According to SevenNet-0 (machine-learned potential), the (010) surface of Li2NbO3 in C2/m (13.2 Å film) has a surface energy of 1.4 J/m². According to MACE-MPA-0 (machine-learned potential), Ta incorporated on the Ti sublattice in Cu3Au-type TiPt₃ (1/8 substitution) has a substitution energy of 1.0 eV. According to HSE06 hybrid DFT, tetragonal CrMn₂Si in P4/mmm, tetragonal has a theoretical band gap of 0.0 eV. According to DFT (PBEsol), MgZn2-type KAg₂(101̄0) (9.9 Å thick film) has a density of states within about 0.2 eV of the Fermi level of 0.334 states/eV per atom. According to r2SCAN meta-GGA, monoclinic Mn₃Pd₇(1 0 0) in C2/m, monoclinic (6.8 Å thick film) (remark: not the ground state) has a density of states within about 0.2 eV of the Fermi level of 0.621 states/eV per atom, a spin polarisation near the Fermi level of -24.95 % and a largest spin moment on one atom of 4.290 μB. According to r2SCAN+SOC, a neutral Ag vacancy in tetragonal IrAgCu₆ in P4/mmm, tetragonal (32-site supercell, all Δμ = 0 relative to the elemental phases) (remark: doubtful: it includes the strain energy of another functional's geometry) has a defect formation energy of 1.4 eV. According to DFT (PBEsol), triclinic In₈PCAs₆ in P1, triclinic (two dopants in close proximity) has a theoretical gap between filled and empty levels of 0.000 eV. According to DFT-LDA, monoclinic La₆PSb₅(0 1 0) in C2/m, monoclinic (13.5 Å thick film) has a density of states within about 0.2 eV of the Fermi level of 0.341 states/eV per atom.